C4NbZr4, thin film exposing the (001) face, thickness ≈ 9 Å, indices referred to the ordered cell, Ge substituted for the outermost C; HSEsol; calculated bandgap energy: 0.00 eV
RhCo4Al5 in P4/mmm, (110) surface, 8.1 Å film; DFT-HSE06; calculated bandgap energy: 0.00 eV
orthorhombic Pd3Ti2 in Cmcm, (1 0 0)-oriented surface, thickness t = 14.1 Å; DFT-HSE06; calculated bandgap energy: 0.00 eV
YCoSi in P4/nmm, (100) surface, 9.8 Å film; DFT-HSE06; calculated bandgap energy: 0.00 eV